Computed values

1. HfSTe, 2D form, ε_biax = +1% in plane: r2SCAN mean in-plane stress, positive in tension 0.808 N/m